Simulation summary

1. vacancy-compensated Ho-doped Hf0.5Zr0.5O2 (monoclinic, P21/c) with 18.8% Ho on cation sites and 4.69% vacancies on O sites, stress-free, one quasi-random Hf13Zr13Ho6O61 cell: r²SCAN (remark: not checked against measurements; the polar phase is strongly distorted; a more distorted form of the stress-free polar phase is lower) energy relative to the polar orthorhombic Pca2_1 phase -21.6 meV per formula unit
2. (01-12) surface of GaF3 with one extra GaF3 unit, reaction Ga(OCH3)* + F* + CH3OH(g) → Ga(OCH3)2* + HF(g) at the added Ga atom (originally bonded to 6 F), 2.01 nm² cell: rev-vdW-DF2//r²SCAN+rVV10 (remark: not checked against measurements; a state may be metastable) energy change on ligand uptake -0.22 eV
3. low quartz (silicon(IV) oxide), iridium interstitial (Ir_i), charge 0, spin 1/2, about C1 symmetry, nucleus: Ir with 2 O at 1.97 to 2.11 Å and 1 Si at 2.25 Å, part of the defect and with the most spin: PBEsol on HSE06 geometries (remark: transition-metal guests' couplings missed their lab check; the orbital term is left out, and may be large; the isotropic part lacks core polarization) anisotropic ¹⁹³Ir hyperfine constant b (A∥ = a + 2b) -16.1 MHz
4. amorphous In-Zn oxide (In:Zn = 5:1), O atom (bonded to 3 In and 1 Zn; 3.91 Å from the defect) at an O vacancy (charge +2; the missing O was bonded to 4 In; nearest metals In at 2.3 Å, In at 2.7 Å, In at 2.7 Å, In at 2.9 Å and In at 3.5 Å): LAK on r²SCAN geometries (remark: such values missed their lab check; a learned potential made the glass; includes a lasting rearrangement of the glass) ¹⁷O NMR quadrupolar coupling parameter C_Q 2.25 MHz
5. regular Si-Si bond with added F near the interface of SiO2 on Si0.75Ge0.25(001) strained to Si, 1.6 Å into the Si0.75Ge0.25 from interface 1: HSE06 (remark: one site in one model; shallow levels aren't counted; its depth differs with its charge) most stable defect charge state with the Fermi energy at the valence-band maximum of Si0.75Ge0.25 1 e, charge state with the lowest formation energy for EF at the CBM of Si0.75Ge0.25 -1 e
6. reaction Hacac* → acac* + H* on Al/Cu-terminated θ-CuAl2(101), Hacac: acetylacetone (enol), acac: acetylacetonate: harmonic transition-state theory on RPBE//rev-vdW-DF2 (remark: the reactant is unbound in this method, so this means little) base-10 logarithm of the forward reaction rate constant in s⁻¹ at 200 °C 13.0, base-10 logarithm of the forward reaction rate constant in s⁻¹ at 300 °C 13.1, base-10 logarithm of the forward reaction rate constant in s⁻¹ at 400 °C 13.1
7. rutile magnesium difluoride, beryllium-on-magnesium substitution (Be_Mg): r²SCAN with HSE06 band edges + a polaron self-interaction correction (remark: the host's gap may be too narrow) (1+/0) thermodynamic transition level above the valence band edge 2.12 eV, (1+/0) thermodynamic transition level below the conduction band edge 7.34 eV
8. GaEt3 on bare Ta(110), coverage 0.81 per nm², intact: r²SCAN+rVV10 (remark: at best metastable, as a reacted form is lower in r2SCAN+rVV10) shortest interfacial Ga-Ta bond, adsorbate Ga to substrate Ta 2.74 Å, shortest interfacial C-Ta bond, adsorbate C to substrate Ta 2.33 Å, shortest interfacial H-Ta bond, adsorbate H to substrate Ta 2.03 Å, maximum adsorption-induced Ga–C bond length change 0.242 Å, maximum adsorption-induced C–H bond length change 0.065 Å
9. gaseous VCl3(NHtBu), name: (tert-butylamido)trichlorovanadium: B2GP-PLYP-D3(BJ)//ωB97X-D3(BJ) (remark: not checked against measurements; the double hybrid and the other functionals disagree; spin-contaminated) IE_v 6.81 eV
10. amorphous multicomponent oxide with In, Ga and Zn cations in a mole ratio of 10:1:1, O atom (bonded to 4 In; to 3 In and 1 Ga without the defect; 3.35 Å from the defect) at an O vacancy (charge 0; the missing O was bonded to 3 In and 1 Ga; nearest metals Ga at 1.5 Å, In at 2.2 Å, In at 2.2 Å, In at 2.8 Å and In at 3.6 Å): LAK on r²SCAN geometries (remark: such values missed their lab check; a learned potential made the glass; the structure isn't a minimum in HSE06; includes a lasting rearrangement of the glass) ¹⁷O NMR quadrupolar coupling parameter C_Q 2.15 MHz
11. Ta4N5 (space group #87), oxygen interstitial (O_i), most stable site, O next to 3 Ta and 4 N, O taken from H2O with release of H2: RPBE on rescaled r²SCAN geometries (remark: not checked against measurements) heat of solution without zero-point correction 3.64 eV, energy of solution corrected for zero-point vibrations using r2SCAN frequencies 3.46 eV
12. amorphous multicomponent oxide with In, Ga and Zn cations in a mole ratio of 2:1:3, Zn atom (neighbours O at 1.95 and 2.05 Å; nearest metal Zn at 2.89 Å; 1.87 Å from the defect) with the most spin in its sphere at an O vacancy holding one H (charge 0; as H on metal; the missing O was bonded to 1 In and 2 Zn; nearest metals Zn at 1.9 Å, In at 2.2 Å, Zn at 2.2 Å, In at 2.8 Å and Zn at 3.1 Å): r²SCAN (remark: a learned potential made the glass; it may ionize in a larger cell; this form is never the stable one in HSE06) s-channel spin population in the atom's projector augmented-wave sphere 0.163 electrons, atomic p spin population (PAW sphere) 0.063 electrons, d contribution to the atomic spin moment inside the PAW sphere -0.006 electrons
13. B4 zinc monoxide, lithium interstitial (Li_i), charge +1, C3v symmetry: PBEsol at r²SCAN's lattice ⟨d(Li–O)⟩ over 3 O neighbors of the defect Li 1.927 Å
14. diamond cubic Si (space group Fd-3m), As on Si's site next to Se on Si's site, charge 0, spin 1/2, about C3v symmetry, nucleus: Se with 3 Si at 2.41 Å, part of the defect, 2.41 Å from the atom with the most spin: HSE06 (remark: probably depends on the cell's size) net spin within the atom's Voronoi cell 0.022 electrons, net s-electron spin within the atom's projector augmented-wave sphere 0.029 electrons, PAW-sphere p spin population of the atom -0.014 electrons, integrated d spin density inside the atomic PAW sphere 0.003 electrons
15. thermal, non-plasma ALD of ruthenium films on Ru(10-11) from Ru(cyclohexadiene)(CO)3, O2 and H2 in sequence, doses: 10 Pa for 2 s then 100 Pa for 10 s then 100 Pa for 10 s, with 5 s purges, chd: 1,3-cyclohexadiene: a mean-field microkinetic model on optB88-vdW//rev-vdW-DF2 (worse than guessing on published processes) (remark: this model missed its lab check; the precursor already loosens a ligand as it lands; the model has no sink for the precursor's carbon, so any that stays limits growth; saturation is unsure, as dense layers rebuild the surface; unlimited, CVD-like growth from an endless supply of gas, with solid C favoured) net Ru GPC at 300 °C 110000 atoms/nm², net Ru GPC at 400 °C 110000 atoms/nm²
16. thermal ALD of Mo on Mo(111) from Mo(CO)6, then H2O, doses: 10 Pa for 2 s then 100 Pa for 10 s, with 5 s purges: a mean-field microkinetic model on r²SCAN+rVV10//rev-vdW-DF2 (worse than guessing on published processes) (remark: this model missed its lab check; the model has no sink for the precursor's carbon, so any that stays limits growth; saturation is unsure, as dense layers rebuild the surface; unlimited, CVD-like growth from an endless supply of gas, with solid C favoured; the precursor alone deposits more if its residues can form a compound) net Mo GPC at 200 °C 83 atoms/nm², net Mo GPC at 300 °C 6000 atoms/nm², net Mo GPC at 400 °C 2900 atoms/nm²
17. solid Pd(C11H5F6N2)(acac) (C11H5F6N2 has SMILES FC(F)(F)c1cc(C(F)(F)F)c(-c2ccccn2)[n-]1), molecular crystal, space group P-1, 2 formula units per primitive cell: r²SCAN+rVV10//rev-vdW-DF2 (remark: the same calculation in rev-vdW-DF2 missed its lab check on differences between like compounds; melting and decomposition are ignored) log10(p_vap/Pa) at 25 °C -10.5, log10(p_vap/Pa) at 150 °C -2.1, log10(p_vap/Pa) at 200 °C -0.1, log10(p_vap/Pa) at 250 °C 1.6, equilibrium sublimation temperature at p = 1 Torr 541 K
18. arsenic vacancy with 2 added hydrogen atoms near the interface of Al2O3 on Ga-terminated GaAs(001), 1.7 Å into the GaAs from interface 1, the upper cation-terminated (001) face of GaAs against Al2O3: HISS (remark: one site in one model; shallow levels aren't counted; includes a wider rearrangement of the stack) most stable defect charge state with the Fermi energy at the valence-band maximum of GaAs 1 e, charge state with the lowest formation energy for EF at the CBM of GaAs -1 e
19. SnF4(001), reaction Sn* + 4 F* + 3 HNMe2(g) → Sn vacancy + SnF(NMe2)3(g) + 3 HF(g) at a top Sn atom (originally bonded to 6 F), 1.65 nm² cell: rev-vdW-DF2//r²SCAN+rVV10 (remark: r2SCAN+rVV10 missed its lab check on which materials etch) net reaction energy per atom removed 4.65 eV
20. gaseous SnCl2(OEt), name: dichloro(ethoxo)tin: CCSD(T)//ωB97X-D3(BJ) (remark: not checked against measurements) IE_v 9.02 eV, electron affinity at the fixed neutral geometry 3.00 eV, adiabatic electron affinity 3.86 eV, vertical detachment energy (VDE) of the anion 4.48 eV
21. MgZnSe2 (space group P-4m2), interstitial As, an ordered alloy, in the growth that favours it most, with chemical potentials relative to the elements of 0 eV for As: r²SCAN+rVV10 with HSE06 band edges (remark: a lower state may be missing; the guest may have taken a host atom's site; not checked against measurements) formation energy at the VBM for charge state +2 0.79 eV
22. amorphous indium zinc oxide with an atomic In:Zn ratio of 1:1, Zn atom (bonded to 4 O at 1.89 to 1.98 Å), defect-free, quenched sample 7: HSE06 on r²SCAN geometries (remark: such values missed their lab check; a learned potential made the glass; the sign means little, as η is near 1) zinc-67 quadrupolar coupling C_Q -13.8 MHz
23. CHF2* → CF2* + H* on Rh(100): optB88-vdW//rev-vdW-DF2 (remark: the same calculation in rev-vdW-DF2 missed its lab check) reaction barrier measured from the adsorbed reactant 0.29 eV
24. 4H-SiC (space group P63mc), F on C's site next to Ti on Si's site, 4H polytype, charge +3, on the C site with 4 Si at 1.88 to 1.90 Å and the Si site with 4 C at 1.88 to 1.89 Å, atom: Ti with 3 C at 1.96 to 2.00 Å and 1 F at 2.02 Å, part of the defect: r²SCAN ΔSCF (remark: such values missed their lab check, which had only other elements) Ti 2p BE shift referenced to the titanium-on-silicon defect with charge 0 1.78 eV, initial-state term of ΔEB(Ti 2p) (reference: Ti on the Si site, defect charge 0) 1.98 eV, final-state component of the Ti 2p CLS (vs. Ti_Si with q = 0) -0.20 eV